Calculated properties

crystal	symmetry	system	method	result
AuAl	P4/nmm	-	DFT-r2SCAN	lattice parameter along the a axis 3.568 Å; unit-cell edge length c 5.263 Å
hexagonal LiO	P63/mmc	As substituting for O, 25% As	DFT-r2SCAN	lattice parameter along the a axis 3.124 Å; unit-cell edge length c 9.883 Å; average distance from the dopant site to its nearest neighbor 1.737 Å; change in cell volume per atom 31.18 %
Ba<sub>3</sub>NaO<sub>6</sub>Sb	No. 167	-	DFT-r2SCAN	lattice parameter along the a axis 10.28 Å; unit-cell edge length c 11.96 Å
MgCd3Te4	Pmm2	Ga substituting for Cd (site 1 of 2), 1 in 12	DFT-r2SCAN	lattice parameter along the a axis 4.627 Å; lattice parameter b 9.238 Å; unit-cell edge length c 6.533 Å; mean distance between the dopant and its 4 nearest neighbours 2.802 Å; change in cell volume per atom 0.115 %
ordered TaW<sub>0.5</sub>Mo<sub>0.5</sub>Se<sub>4</sub>	No. 156	niobium-for-tantalum substitution (site 2 of 2), 1 of 6 replaced	rVV10	lattice parameter along the a axis 3.427 Å; unit-cell edge length c 26.12 Å; mean distance between the dopant and its 6 nearest neighbours 2.625 Å; change in cell volume per atom -0.035 %
As<sub>2</sub>InRbZn	No. 12	copper-for-zinc substitution, 1 of 6 replaced	DFT-r2SCAN	lattice parameter along the a axis 13.72 Å; lattice parameter b 4.231 Å; unit-cell edge length c 10.08 Å; mean distance between the dopant and its 4 nearest neighbours 2.559 Å; change in cell volume per atom -1.062 %
LaNRu<sub>2</sub>Si<sub>2</sub>	No. 139	-	DFT-r2SCAN	lattice parameter along the a axis 4.104 Å; unit-cell edge length c 11.42 Å; ρ<sub>calc</sub> 7.101 g/cm3; mean nearest-neighbor separation 2.131 Å; smallest interatomic separation 1.735 Å
AuMnZr<sub>6</sub>	No. 65	-	DFT-r2SCAN	lattice parameter along the a axis 6.709 Å; lattice parameter b 14.80 Å; unit-cell edge length c 3.305 Å; ρ<sub>calc</sub> 8.088 g/cm3; mean nearest-neighbor separation 2.883 Å; average distance from Au to its 14 nearest neighbors 3.149 Å